trigonal Hg₃Zn₃S₄Se₂ in P3m1, +1.5% uniaxial strain along [11-20], other dimensions held | r²SCAN | elastic strain energy 1.238 meV atom⁻¹ | axial stress under uniaxial loading (tensile positive) 1.201 GPa
monoclinic K₂N₂Cl in C2/m, +2.25% uniaxial strain along [100], other dimensions held | PET-OMAD-S (machine-learned potential) | elastic strain energy 1.122 meV atom⁻¹ | axial stress under uniaxial loading (tensile positive) 0.680 GPa